Simulation summary

r2SCAN predicts that In4As3P in P-43m has a density ρ of 5.36 g/cc, an energy relative to competing phases of 4 meV atom⁻¹ and a cohesive energy (E_coh) of 3.08 eV per atom.